First-principles data

r2SCAN+rVV10 run on α-cristobalite SiO2(101) surface with 4.9 single silanol groups per nm², band of the umbrella of CH3 bonded to N (mixed with the antisymmetric deformation of CH3 bonded to N; 6 modes per cell) at the reacting site after the step La-O-H* + Hf(NMe2)4 → La-O-Hf(NMe2)3* + HNMe2 (earlier: LaCp3 binds at O-H and loses Cp as CpH, then H2O replaces the grafted group's Cp with OH, releasing CpH (twice)), A_cell = 1.6 nm² (remark: such values missed their lab check in r2SCAN+rVV10; other bonds also changed, which the equation doesn't show; the product may have lower forms) finished: harmonic wavenumber (intensity-weighted mean) = 1452 cm-1, harmonic wavenumber with D in place of H = 1090 cm-1